Calculated properties

* Ge-O bond breaking by HF(aq) in GeO₂ modeled as a GeF₃-OGe(OH)₃ cluster, 3 further explicit waters, etchant at 1 mol/L, associative path: LC-ωPBE-D3(BJ)/SMD//B3LYP-D4 (remark: this method missed its lab check; in ωB97M-V/SMD it lies below a neighboring minimum, so is no barrier from that side) Gibbs free energy change at 25 °C from the isolated reactants to the third transition state (transfer of hydrogen) -46.6 kJ mol⁻¹, TS4 Gibbs energy ΔG referenced to the separate reactants at 25 °C (transfer of hydrogen) -39.9 kJ mol⁻¹
* the aqueous cleavage of the Ge-O bond of Ge(OH)3-OSiH3 (a cluster model of SiGe's oxide) by HF2⁻ with NH4⁺, 3 further explicit waters, etchant at 1 mol/L, its parts already together, associative path: r2SCAN-D4/SMD//B3LYP-D4 (remark: this method missed its lab check; the vibrations don't confirm a saddle) G_rel of the 3rd TS (Ge-O bond-breaking step, T = 25 °C, zero at isolated reactants) 19.8 kJ mol⁻¹
* acetic acid-induced Ga–As scission in Ga(OH)₂(H₂O)-AsH₂ (a cluster mimicking GaAs) in aqueous medium, 3 further explicit waters, etchant at 1 mol/L, a path on which the metal first binds the new group: ωB97M-V/C-PCM//B3LYP-D4 (remark: this method missed its lab check; in ωB97M-V/SMD it lies below a neighboring minimum, so is no barrier from that side; includes the metal's uptake of water; the metal may hold too few waters) G_rel of the 3rd TS (Ga-As bond-breaking step, T = 25 °C, zero at isolated reactants) 10.4 kJ mol⁻¹
* the aqueous cleavage of the Si-N bond of Si(CH2SiH3)(OH)2-NHSiH3 (a cluster model of SiCN) by F⁻, 3 further explicit waters, etchant at 1 mol/L, associative path: LC-ωPBE-D3(BJ)/SMD//B3LYP-D4 (remark: this method missed its lab check; in ωB97M-V/SMD it lies below a neighboring minimum, so is no barrier from that side) Gibbs free energy of TS3 (Si-N bond cleavage and H transfer) relative to the separated reactants at 25 °C 70.4 kJ mol⁻¹
* breaking of the Si-O bond of SiF₃-OH with H₃PO₄ as the aqueous etchant, 3 further explicit waters, etchant at 1 mol/L, associative path: LC-ωPBE-D3(BJ)/SMD//B3LYP-D4 (remark: this method missed its lab check; in ωB97M-V/SMD it lies below a neighboring minimum, so is no barrier from that side) Gibbs free energy change at 25 °C from the isolated reactants to the third transition state (transfer of hydrogen) 12.4 kJ mol⁻¹
* oxidation of the Ge–Si bond in Ge(OSiH₃)₃-SiH₃ (a cluster model of SiGe beneath its native oxide) by HO₂⁻ in aqueous solution, 3 further explicit waters, etchant at 1 mol/L, multistep oxidation: ωB97M-V/C-PCM//B3LYP-D4 (remark: this method missed its lab check; in ωB97M-V/SMD it lies below a neighboring minimum, so is no barrier from that side) G_rel of the 3rd TS (Ge-Si bond-breaking step, T = 25 °C, zero at isolated reactants) -20.3 kJ mol⁻¹
* H₃O⁺-assisted hydrolysis of Si(OSiH₃)F₂–OSiH₃ (a cluster mimicking SiO₂) at the Si–O bond in water, 3 further explicit waters, etchant at 1 mol/L, associative path: ωB97M-V/C-PCM//B3LYP-D4 (remark: this method missed its lab check; probably too high, as the hydronium must stay beside the bond) Gibbs free energy change at 25 °C from the isolated reactants to the third transition state (transfer of hydrogen) 85.7 kJ mol⁻¹, G_rel of the 4th intermediate (adduct, 25 °C, separated reactants as reference) 86.4 kJ mol⁻¹, G_rel of the 5th intermediate (adduct, T = 25 °C, referenced to separated reactants) 83.1 kJ mol⁻¹, TS4 Gibbs energy ΔG referenced to the separate reactants at 25 °C (Si–O bond rupture) 90.2 kJ mol⁻¹, relative free energy of the product complex (PC) at 25 °C, with the sum of the isolated reactants set to zero 67.6 kJ mol⁻¹
* rupture of the silicon–oxygen bond of the low-k organosilicate model compound Si(CH₃)(OH)₂-OSiH₃ by the combined action of HF and H₃O⁺ in an aqueous medium, 3 further explicit waters, etchant at 1 mol/L, its parts already together, associative path: ωB97M-V/C-PCM//B3LYP-D4 (remark: this method missed its lab check; in ωB97M-V/SMD it lies below a neighboring minimum, so is no barrier from that side) Gibbs free energy of TS3 (Si-O bond cleavage and H transfer) relative to the separated reactants at 25 °C 35.0 kJ mol⁻¹
* the aqueous cleavage of the Si-Si bond of SiH(SiH3)(OH)-SiH3 (a cluster model of silicon) by F⁻, 3 further explicit waters, etchant at 1 mol/L, associative path: DLPNO-CCSD(T)/CBS//B3LYP-D4 plus ωB97M-V/SMD solvation (remark: this method missed its lab check; in ωB97M-V/SMD it lies below a neighboring minimum, so is no barrier from that side) Gibbs free energy change at 25 °C from the isolated reactants to the third transition state (transfer of hydrogen) 54.2 kJ mol⁻¹
* aqueous cleavage of the Si-O bond of Si(OSiH3)2(CH3)-OSiH3 (a cluster model of a low-k organosilicate) by HF with acetic acid, 3 further explicit waters, etchant at 1 mol/L, its parts already together, associative path: ωB97M-V/C-PCM//B3LYP-D4 (remark: this method missed its lab check; in ωB97M-V/SMD it lies below a neighboring minimum, so is no barrier from that side) G_rel of the 3rd TS (Si-O bond-breaking step, T = 25 °C, zero at isolated reactants) 54.6 kJ mol⁻¹
* the aqueous cleavage of the Si-Si bond of SiH(OH)-SiH2 in the ring SiH(OH)(SiH2)4 (a cluster model of amorphous silicon) by HF, 3 further explicit waters, etchant at 1 mol/L, associative path: PBE0-D3(BJ)/SMD//B3LYP-D4 (remark: this method missed its lab check; in ωB97M-V/SMD it lies below a neighboring minimum, so is no barrier from that side) Gibbs free energy change at 25 °C from the isolated reactants to the third transition state (transfer of hydrogen) 52.2 kJ mol⁻¹
* Si–N bond cleavage in the silicon oxynitride cluster model Si(OSiH₃)(NH₂)₂-NHSiH₃ by HF in aqueous solution, 3 further explicit waters, etchant at 1 mol/L, associative path: ωB97M-V/SMD//B3LYP-D4 (remark: this method missed its lab check; in ωB97M-V/SMD it lies below a neighboring minimum, so is no barrier from that side) Gibbs free energy change at 25 °C from the isolated reactants to the third transition state (transfer of hydrogen) -25.9 kJ mol⁻¹
* reaction Si(OH)₂F-SiH₃ + HF₂⁻ (Si-Si cleavage, aqueous, Si cluster model), 3 further explicit waters, etchant at 1 mol/L, associative path: ωB97M-V/C-PCM//B3LYP-D4 (remark: this method missed its lab check; in ωB97M-V/SMD it lies below a neighboring minimum, so is no barrier from that side) Gibbs free energy change at 25 °C from the isolated reactants to the third transition state (transfer of hydrogen) 38.0 kJ mol⁻¹
* Cl₂-induced oxidation in water of the Ga–P linkage in a Ga(OH)₂(H₂O)–PH₂ cluster representing GaP, 3 further explicit waters, etchant at 1 mol/L, multistep oxidation: PBE0-D3(BJ)/SMD//B3LYP-D4 (remark: this method missed its lab check; in ωB97M-V/SMD it lies below a neighboring minimum, so is no barrier from that side; the vibrations don't confirm a saddle; includes the metal's uptake of water; the metal may hold too few waters) Gibbs energy of the third transition state relative to the separated reactants (Ga-Cl forms and P-Cl breaks, 25 °C) -233.0 kJ/mol
* cleavage of the Si-N bond in Si(NH₂)F₂-NH₂ (a Si3N4 model cluster) by aqueous F⁻, 3 further explicit waters, etchant at 1 mol/L, associative path: ωB97M-V/SMD//B3LYP-D4 (remark: this method missed its lab check; in ωB97M-V/SMD it lies below a neighboring minimum, so is no barrier from that side) ΔG(separated reactants → TS3) at 25 °C with 2 H transfers in TS3 26.1 kJ mol⁻¹
* Si-N cleavage reaction in the SiN_x wet etch by aqueous H₂SO₄ (model cluster SiF₃-NHSiH₃), 3 further explicit waters, etchant at 1 mol/L, its parts already together, associative path: ωB97M-V/SMD//B3LYP-D4 (remark: this method missed its lab check; no saddle was found, so a constrained structure stands in for it) G_rel of the 3rd TS (Si-N bond-breaking step, T = 25 °C, zero at isolated reactants) 27.1 kJ mol⁻¹
* aqueous cleavage of the Ge-O bond of GeH(GeH3)2-OH (a cluster model of germanium) by HF2⁻, 3 further explicit waters, etchant at 1 mol/L, associative path: PBE0-D3(BJ)/SMD//B3LYP-D4 (remark: this method missed its lab check; no saddle was found, so a constrained structure stands in for it) G_rel of the 3rd TS (Ge-O bond-breaking step, T = 25 °C, zero at isolated reactants) 33.8 kJ mol⁻¹
* Si-N bond breaking by H2O (aqueous, Si3N4 cluster model Si(NH₂)₂F-NHSiH₃), 2 further explicit waters, in pure water, associative path: PBE0-D3(BJ)/SMD//B3LYP-D4 (remark: this method missed its lab check; in ωB97M-V/SMD it lies below a neighboring minimum, so is no barrier from that side) Gibbs free energy change at 25 °C from the isolated reactants to the third transition state (transfer of hydrogen) 20.3 kJ mol⁻¹, TS4 Gibbs energy ΔG referenced to the separate reactants at 25 °C (transfer of hydrogen) 20.1 kJ mol⁻¹
* reaction SiH₂F-SiH₃ + OH⁻ (Si-Si cleavage, aqueous, Si cluster model), 3 further explicit waters, etchant at 1 mol/L, associative path: DLPNO-CCSD(T)/CBS//B3LYP-D4 plus ωB97M-V/SMD solvation (remark: this method missed its lab check; in ωB97M-V/SMD it lies below a neighboring minimum, so is no barrier from that side) Gibbs free energy change at 25 °C from the isolated reactants to the third transition state (transfer of hydrogen) -7.3 kJ mol⁻¹
* the aqueous cleavage of the Ge-O bond of GeH3-OH by HF, 3 further explicit waters, etchant at 1 mol/L, associative path: ωB97M-V/C-PCM//B3LYP-D4 (remark: this method missed its lab check; no saddle was found, so a constrained structure stands in for it) G_rel of the 3rd TS (Ge-O bond-breaking step, T = 25 °C, zero at isolated reactants) 14.4 kJ mol⁻¹
* aqueous cleavage of the Ga-O bond of Ga(OH)2(H2O)-OIn(OH)2(H2O) (a cluster model of an oxide of In, Ga, Zn or Sn, such as IGZO or ITO) by HF with H3O⁺, 3 further explicit waters, etchant at 1 mol/L, its parts already together, a path on which the metal first binds the new group: PBE0-D3(BJ)/SMD//B3LYP-D4 (remark: this method missed its lab check; in ωB97M-V/SMD it lies below a neighboring minimum, so is no barrier from that side; includes the metal's uptake of water; the metal may hold too few waters; forms with a further bridge, which can be much lower, were left out) Gibbs free energy of TS3 (Ga-O bond cleavage and H transfer) relative to the separated reactants at 25 °C -63.0 kJ mol⁻¹
* Si-N cleavage reaction in the SiN_x wet etch by aqueous HF (model cluster Si(NH₂)₂F-NHSiH₃), 6 further explicit waters, etchant at 1 mol/L, associative path: ωB97M-V/C-PCM//B3LYP-D4 (remark: this method missed its lab check; in ωB97M-V/SMD it lies below a neighboring minimum, so is no barrier from that side) Gibbs free energy change at 25 °C from the isolated reactants to the third transition state (transfer of hydrogen) -0.6 kJ mol⁻¹, G(TS4) − G(separated reactants) at 25 °C (TS4 involving 2 H transfers) -17.7 kJ mol⁻¹
* aqueous cleavage of the B-N bond of B(OH)2-NHBH2 (a cluster model of boron nitride) by HF2⁻, 3 further explicit waters, etchant at 1 mol/L, associative path: ωB97M-V/C-PCM//B3LYP-D4 (remark: this method missed its lab check; in ωB97M-V/SMD it lies below a neighboring minimum, so is no barrier from that side) G_rel of the 3rd TS (B-N bond-breaking step, T = 25 °C, zero at isolated reactants) 60.1 kJ mol⁻¹
* aqueous cleavage of the Sn-O bond of Sn(OH)3-OSn(OH)2CH3 (a cluster model of a tin-oxo resist) by H2O2 (keeping its O-O bond), 3 further explicit waters, etchant at 1 mol/L, a path on which the metal first binds the new group: r2SCAN-D4/SMD//B3LYP-D4 (remark: this method missed its lab check; in ωB97M-V/SMD it lies below a neighboring minimum, so is no barrier from that side; includes the metal's uptake of water; the metal may hold too few waters; forms with a further bridge, which can be much lower, were left out) G_rel of the 3rd TS (Sn-O bond-breaking step, T = 25 °C, zero at isolated reactants) -21.2 kJ mol⁻¹
* scission of the Si-N bond of SiH(OH)₂-NHSiH₃ (a Si3N4 model cluster) by HF₂⁻ in aqueous solution, 3 further explicit waters, etchant at 1 mol/L, associative path: LC-ωPBE-D3(BJ)/SMD//B3LYP-D4 (remark: this method missed its lab check; in ωB97M-V/SMD it lies below a neighboring minimum, so is no barrier from that side) G_rel of the 3rd TS (Si-N bond-breaking step, T = 25 °C, zero at isolated reactants) -9.0 kJ mol⁻¹
* Si–O bond cleavage in SiF₃-OB(OH)₂ (a borosilicate glass cluster model) by HF in aqueous solution, 3 further explicit waters, etchant at 1 mol/L, associative path: ωB97M-V/C-PCM//B3LYP-D4 (remark: this method missed its lab check; in ωB97M-V/SMD it lies below a neighboring minimum, so is no barrier from that side) Gibbs free energy change at 25 °C from the isolated reactants to the third transition state (transfer of hydrogen) 11.0 kJ mol⁻¹
* the aqueous cleavage of the Si-Ge bond of Si(OSiH3)3-GeH3 (a cluster model of SiGe under its native oxide) by water, 3 further explicit waters, in pure water, associative path: ωB97M-V/SMD//B3LYP-D4 (remark: this method missed its lab check; in ωB97M-V/SMD it lies below a neighboring minimum, so is no barrier from that side) Gibbs free energy change at 25 °C from the isolated reactants to the third transition state (transfer of hydrogen) 46.0 kJ mol⁻¹
* Si-O bond breaking by HF(aq) in SiO₂ modeled as a SiF₃-OSi(OSiH₃)₃ cluster, 3 further explicit waters, etchant at 1 mol/L, associative path: ωB97M-V/C-PCM//B3LYP-D4 (remark: this method missed its lab check; in ωB97M-V/SMD it lies below a neighboring minimum, so is no barrier from that side) Gibbs free energy change at 25 °C from the isolated reactants to the third transition state (transfer of hydrogen) 12.3 kJ mol⁻¹
* Ga-As bond breaking by H₃PO₄(aq) in GaAs modeled as a Ga(OH)₂(H₂O)-AsH₂ cluster, no further explicit waters, etchant at 1 mol/L, a path on which the metal first binds the new group: ωB97M-V/SMD//B3LYP-D4 (remark: this method missed its lab check; no saddle was found, so a constrained structure stands in for it; includes the metal's uptake of water; the metal may hold too few waters) G_rel of the 3rd TS (Ga-As bond-breaking step, T = 25 °C, zero at isolated reactants) -8.5 kJ mol⁻¹
* Ga-P bond breaking by HF(aq) in GaP modeled as a Ga(OH)₂(H₂O)-PH₂ cluster, 2 further explicit waters, etchant at 1 mol/L, a path on which the metal first binds the new group: ωB97M-V/C-PCM//B3LYP-D4 (remark: this method missed its lab check; in ωB97M-V/SMD it lies below a neighboring minimum, so is no barrier from that side; includes the metal's uptake of water; the metal may hold too few waters) G_rel of the 3rd TS (Ga-P bond-breaking step, T = 25 °C, zero at isolated reactants) -24.0 kJ mol⁻¹
* reaction of SiF₃–OSi(OH)₂F (model compound for SiO₂) with HF and the H₃O⁺ ion that cleaves the Si–O linkage in water, 3 further explicit waters, etchant at 1 mol/L, its parts already together, associative path: PBE0-D3(BJ)/SMD//B3LYP-D4 (remark: this method missed its lab check; in ωB97M-V/SMD it lies below a neighboring minimum, so is no barrier from that side) Gibbs free energy change at 25 °C from the isolated reactants to the third transition state (transfer of hydrogen) 31.4 kJ mol⁻¹, TS4 Gibbs energy ΔG referenced to the separate reactants at 25 °C (Si–O bond rupture) 41.5 kJ mol⁻¹
* Si-Ge bond breaking by HF(aq) in SiGe modeled as a Si(SiH₃)₂(OH)-GeH₃ cluster, 3 further explicit waters, etchant at 1 mol/L, associative path: ωB97M-V/C-PCM//B3LYP-D4 (remark: this method missed its lab check; in ωB97M-V/SMD it lies below a neighboring minimum, so is no barrier from that side) ΔG(separated reactants → TS3) at 25 °C with 2 H transfers in TS3 65.7 kJ mol⁻¹